First-principles data

GGA-PBE predicts that L11 CoPt (spins alternating (10-11) planes) has a density of states within about 0.4 eV of the Fermi energy of 1.616 states/eV per atom and a maximum local spin moment of 1.599 μ_B. In experiments on CoPt (CuAuI type, P4/mmm), the ordered moment is 1.6 μB (for Co, atomically ordered).
GGA-PBE predicts that Y₂ScNbO₇ (No. 8) (-2.4% biaxial strain in the (010) plane) has a maximum distance from O to its first-shell neighbors of 2.331 Å and a strain perpendicular to the (010) plane of 3.174 %.
GGA-PBEsol predicts that In3Ga2AlAs6 (P-4m2) (+1.2% uniaxial strain along [100]) has a strain-induced change in total energy of 0.959 meV per atom and a uniaxial tensile stress (negative in compression) of 1.017 GPa.
WC predicts that MnFeCo₃Pt₃ (No. 166) has a density of states within about 0.2 eV of the Fermi energy of 1.017 states/eV per atom, a near-EF spin polarization of -37.21 % and a maximum local spin moment of 2.950 μ_B.
PET-OMAD-S (machine-learned potential) predicts that Zn3Al2Ge3N8 (Cmm2) has an enthalpy of formation of -0.44 eV atom⁻¹.
MEAM (force field) gives MnCoNi2 (Pmmm) (-3.6% uniaxial strain along [100]) a volume of 11.2 Å³ per atom.
GGA-PBE predicts that La₂FeAlO₆ (No. 123) (at 1.5 GPa) has a change in cell volume of -0.761 %.
CHGNet 0.3.0 (machine-learned potential) gives ZrTi3O8 (Cm) (at 10 GPa) a volume of 12.2 Å³ per atom.
GGA-PBE gives InB2N2P (P3m1) a wavenumber of the lowest-lying optical phonon at the Brillouin zone centre (negative if imaginary) of 120.2 cm⁻¹.
GGA-PBE gives KGdCr₂O₆ (No. 123) (-3% biaxial strain in the (001) plane) a unit cell dimension a of 3.750 Å, a c lattice constant of 7.677 Å, a ρ of 6.098 g/cm3, a mean nearest-neighbor separation of 2.032 Å, a shortest Cr–neighbor distance in the first coordination shell of 1.855 Å and a maximum distance from Cr to its first-shell neighbors of 1.983 Å.
PBE0@PBE gives BiAsSe₂Te (No. 160) a computed band gap Eg of 1.23 eV.
GGA-PBEsol predicts that SrPbTi₂O₆ (No. 107) has a unit cell dimension a of 5.504 Å, a c lattice constant of 7.984 Å, a ρ of 6.681 g/cm3 and a mean nearest-neighbor separation of 2.032 Å.
GFN1-xTB (tight binding) predicts that ordered Ge₀.₇₅Si₀.₂₅ (No. 156) (-0.75% biaxial strain in the (0001) plane) has a volume of 23.5 Å³ per atom.
GGA-PBEsol predicts that Sr₂BiNbO₆ (No. 123) has a ρ of 6.219 g/cm3, a mean nearest-neighbor separation of 2.206 Å, a unit cell dimension a of 5.983 Å, a c lattice constant of 4.275 Å and an average nearest-neighbor distance at the 6-coordinate Bi site of 2.244 Å.
HSE predicts that Sc₂Ge₂Se₅ (No. 164) has a computed Eg^dir of 1.183 eV.
GGA-PBEsol predicts that In₃AlN₃Sb (No. 25) (+2.4% shear strain between [100] and [001]) has a computed band gap Eg of 0.00 eV.
LDA+SOC gives a sheet of PtSSe (+2% biaxial strain in its plane) (remark: doubtful) an EA of 5.14 eV.
GGA-PBE predicts that Ba₂ScTaO₆ (No. 38) has an electron effective mass of 0.75 m0.
GGA-PBEsol gives Zr4CN3 (Pm-3m) (at 7.5 GPa) a volume of 11.7 Å³ per atom.
SevenNet-0 (machine-learned potential) gives ordered Ga₀.₄Al₀.₆P₀.₆As₀.₄ (No. 8) (-1.5% biaxial strain in the (100) plane) a volume of 21.4 Å³ per atom.
r²SCAN gives Hf₃V₂N₅ (No. 71) (remark: doubtful) a net magnetization of 0.35 μ_B/atom.
SCC-DFTB (tight binding) gives carbon (No. 227) (at 2 GPa) an electron effective mass of 0.37 m0. Experimentally, C (diamond, Fd-3m) at ambient pressure has an electron mass of 0.386 m_e (single crystal, conductivity, time-resolved cyclotron resonance).
DFT-LDA predicts that vanadium pentasulfide (No. 65) (started as P2/m) has an enthalpy of formation of -0.62 eV atom⁻¹.
GGA-PBEsol predicts that YHfC₂ (No. 166) has a c13 of 115.1 GPa, a c33 of 327.0 GPa, a c44 of 131.9 GPa, a Voigt-Reuss-Hill Poisson ratio ν_VRH of 0.238, a polycrystalline longitudinal sound velocity of 6.214 km/s and a vt (polycrystal) of 3.645 km/s.